Within DFT (PBE), orthorhombic Y<sub>3</sub>TaO<sub>7</sub> in Cmcm is found to have a lattice constant a of 7.454 Å, a lattice constant b of 10.55 Å and a lattice constant c of 7.511 Å. Within DFT (LDA), As substituting for S (next to 1 Cu) in SrCuOS in Pm (1 in 8) is found to have a lattice constant a of 6.485 Å, a lattice constant b of 3.282 Å, a lattice constant c of 6.441 Å, a mean distance from the doped site to its nearest neighbour of 2.278 Å and a change in volume per atom of 0.071 %. A (110) film of PbS (about 8 Å thick) was studied in rev-vdW-DF2, where its lattice constant a equals 4.245 Å, its lattice constant b equals 6.004 Å, its mean distance to the nearest neighbour equals 2.755 Å and its height between the outermost atoms equals 6.349 Å. The B<sub>C</sub> defect (next to 1 Hf, 2 Nb and 3 Ta) in monoclinic Hf<sub>2</sub>Ta<sub>2</sub>NbC<sub>5</sub> in C2/m (substitution level 1/15) was studied in DFT (r2SCAN), where its lattice constant a equals 10.65 Å, its lattice constant b equals 3.209 Å, its lattice constant c equals 7.861 Å, its mean distance from the doped site to its 6 nearest neighbours equals 2.276 Å and its change in volume per atom equals 0.574 %. The Sb<sub>Si</sub> defect (site 4 of 7) in monoclinic ordered Sn<sub>0.5</sub>Si<sub>3.5</sub>GeC<sub>3</sub> in Pm (substitution level 1/14) was studied in DFT (PBEsol), where its lattice constant a equals 5.822 Å, its lattice constant b equals 3.201 Å, its lattice constant c equals 11.64 Å, its mean distance from the doped site to its 2 nearest neighbours equals 2.229 Å and its change in volume per atom equals 2.137 %. Ge substituting for As in B3PAs2 in Imm2 (1 in 10) was studied in DFT (r2SCAN), where its lattice constant a equals 3.319 Å, its lattice constant b equals 9.961 Å, its lattice constant c equals 4.709 Å, its mean distance from the doped site to its 4 nearest neighbours equals 2.075 Å and its change in volume per atom equals -0.057 %. Within DFT (PBE), the Ga<sub>Si</sub> defect (site 2 of 4) in trigonal SnSi<sub>2</sub>Ge<sub>3</sub> in P3m1 (substitution level 1/12) is found to have a lattice constant a of 4.076 Å, a lattice constant c of 20.43 Å, a mean distance from the doped site to its 4 nearest neighbours of 2.503 Å and a change in volume per atom of 0.025 %. Within DFT (PBEsol), the C<sub>N</sub> defect (site 3 of 8) in monoclinic Ga<sub>3</sub>V<sub>3</sub>N<sub>8</sub> in Pm (substitution level 1/16) is found to have a lattice constant a of 7.690 Å, a lattice constant b of 3.210 Å, a lattice constant c of 7.960 Å, a mean distance from the doped site to its 3 nearest neighbours of 1.926 Å and a change in volume per atom of 0.468 %.